First-principles data

Ba2Cl2CoO6Se2 (Pnnm) | r2SCAN+U | ΔE to next VB (same spin) 0.00 eV
BaNa2O4Si (I-42m) | DFT-r2SCAN | electron band mass 0.45 m_0
LaNi4P12 (Im-3) | DFT-r2SCAN | bulk modulus 126 GPa
Na2ScSbS4 (Imma) | DFT-HSE06 | calculated bandgap 1.94 eV
Nb2NiO6 (P-1) | r2SCAN+U | effective mass mn* for electrons 18° away from [11−1] 2.1 m_0 | effective mass mn* for electrons 30° away from [111] 2.5 m_0 | effective mass mn* for electrons 16° away from [1−10] 8.8 m_0
O3PbTi (C2/c) | DFT-HSE06 | calculated bandgap 3.85 eV
Cs2LiPS4 (P-1) | r2SCAN+rVV10 | P–S nearest-neighbor distance 2.04 Å | Li–S nearest-neighbor distance 2.41 Å | Cs–S nearest-neighbor distance 3.39 Å
CsNaZnCl4 (P21/m) | r2SCAN+rVV10 | density of states effective mass for electrons 0.43 m_0 | Nc at 300 K 7.1e+18 cm⁻³ | energy offset of the second conduction band from the first 1.25 eV | effective hole mass 2.2 m_0 | density of states effective mass of holes 4.3 m_0 | effective valence band density of states (300 K) 2.3e+20 cm⁻³
PtPu (Cmcm) | DFT-r2SCAN (remark: metallic, and in good metals electrons carry most of the heat) | B/G 3.39 | speed of sound (longitudinal) 3.00 km s⁻¹ | speed of sound (transverse waves) 1.38 km s⁻¹ | mean sound speed 1.56 km s⁻¹ | TD 163 K | κph,min 0.39 W m-1 K-1
Remeika phase Co4La3Sn13, 119Sn Mössbauer spectroscopy | DFT-r2SCAN | average isomer shift relative to CaSnO3 or SnO2 2.19 mm/s
AuLa2PdZn4 (Amm2) | DFT-r2SCAN | elastic stiffness C44 13.2 GPa | elastic stiffness C55 27.0 GPa | elastic stiffness C66 43.7 GPa
Yb2Co(SO4)2(TeO3)2 (P-1) | DFT-HSE06 | calculated bandgap 3.27 eV
CoI6Mg2 (P-31m) | r2SCAN+U+rVV10 | ΔE to next VB (same spin) 0.00 eV
Pu2CS (R-3m) | DFT-r2SCAN | ΔEf -1.25 eV/atom
C10H10BrNO3S (P-1) | r2SCAN+rVV10 shifted to the HSE06 gap | refractive index n at 28° from [100] (λ = 589 nm) 1.59 | RI at 589 nm (vibration direction 16° from b) 1.92 | n(589 nm) at 18° from c 1.98
SrAl12 (I4/mmm) | DFT-r2SCAN | ΔEf -0.05 eV/atom
Ni2Rh5Ru (I4/mmm) | DFT-r2SCAN | ΔEf 0.06 eV/atom
AlO5Ti2 (Cmcm) | r2SCAN+U | zz component of the Al electric-field-gradient tensor in its principal axis system 0.36 ×10²¹ V/m² | EFG asymmetry parameter η at the Al site 0.74 | absolute value of the nuclear quadrupole coupling constant of aluminum 1.26 MHz | highest Al NQR frequency 0.349 MHz | zz component of the Ti electric-field-gradient tensor in its principal axis system -4.08 ×10²¹ V/m² | EFG asymmetry parameter η at the Ti site 0.60
seligmannite AsCuPbS3 | DFT-r2SCAN | electron band mass 0.50 m_0
Bi2O9Si3 (P63/m) | r2SCAN with spin–orbit coupling | SOC-induced valence-band spin splitting 0.00 meV | VB spin-splitting coefficient α 0.00 eV Å | conduction-electron spin splitting 0.00 meV | conduction-band spin-splitting constant α 0.00 eV Å
YNi2Ge (P63/mmc) | DFT-r2SCAN | D(EF) 0.58 per eV per atom
ScMoAl (Imma) | DFT-r2SCAN | L* value 80 | CIELAB a* (+ red, − green) 0.00 | CIELAB b* 3 | C*ab 3
Br6NaRb2V (Fm-3m) | r2SCAN+U+rVV10 | average Bader volume per Rb atom 30.1 Å3 | average Bader volume per Na atom 8.7 Å3 | average Bader volume per V atom 10.1 Å3 | average Bader volume per Br atom 38.1 Å3
ordered InAs0.875P0.125 (F-43m) | r2SCAN+rVV10 shifted to the HSE06 gap | α_direct at λ = 589 nm 9.9 per μm | ideal solar cell efficiency η (thickness L = 0.5 μm, direct absorption) 15.3 %